At the DFT (r2SCAN) level, Ni substituting for Ir in LaIrAl2 [R3m] (1 in 16) shows a lattice parameter a of 4.356 angstrom, a unit cell dimension c of 16.03 angstrom, a doped-site bond distance d_avg, averaged over the 7 nearest neighbours of 2.585 angstrom and a volumetric strain based on volume per atom of -0.242 %. According to DFT (r2SCAN), Sr at the K position (SrK) in CsK2ScP2O8 [P-3m1, no. 164] (substitution level 1/4) has a lattice parameter a of 5.577 angstrom, a unit cell dimension c of 7.689 angstrom, a doped-site bond distance d_avg, averaged over the 7 nearest neighbours of 2.742 angstrom and a volumetric strain based on volume per atom of 0.053 %. According to DFT (r2SCAN), Ta2Mo [C2/m, no. 12] has a lattice parameter a of 9.817 angstrom, a cell length b of 4.542 angstrom, a unit cell dimension c of 5.610 angstrom, a mass per unit volume of 14.79 g/cm3, an avg. NN distance rNN of 2.756 angstrom and an angle between the a and c axes of the conventional cell of 124.7 deg. According to hybrid DFT (HSE06), Hg2Zn3S5 [Imm2, no. 44] has a lattice parameter a of 3.952 angstrom, a cell length b of 19.96 angstrom, a unit cell dimension c of 5.617 angstrom, a mass per unit volume of 5.679 g/cm3, an avg. NN distance rNN of 2.388 angstrom and a shortest interatomic distance of 2.339 angstrom. According to DFT (r2SCAN), Hf at the Ta position (HfTa) (site 1 of 2) in Ta3Nb8 [C2/m, no. 12] (16.7% Hf doping) has a lattice parameter a of 13.65 angstrom, a cell length b of 4.704 angstrom, a unit cell dimension c of 7.189 angstrom, a doped-site bond distance d_avg, averaged over the 8 nearest neighbours of 2.923 angstrom and a volumetric strain based on volume per atom of 0.899 %. According to DFT-PBEsol, Hf at the Ti position (HfTi) in TiTa2NiSi4 [Pmm2, no. 25] (substitution level 1/4) has a lattice parameter a of 3.455 angstrom, a cell length b of 7.320 angstrom, a unit cell dimension c of 4.562 angstrom, a doped-site bond distance d_avg, averaged over the 10 nearest neighbours of 2.793 angstrom and a volumetric strain based on volume per atom of 1.140 %. Experimentally, TaN (hexagonal) has a density of 13.7 g/cm³ (298 K). At the hybrid DFT (HSE06) level, tantalum(III) nitride [I41md, no. 109] shows a lattice parameter a of 2.892 angstrom, a unit cell dimension c of 10.21 angstrom, a mass per unit volume of 15.16 g/cm3, an avg. NN distance rNN of 2.208 angstrom and a shortest interatomic distance of 2.208 angstrom. According to r2SCAN+D3(BJ), HfZr3S6Se2 [P2/m] has a lattice parameter a of 6.392 angstrom, a cell length b of 3.695 angstrom and a unit cell dimension c of 11.91 angstrom.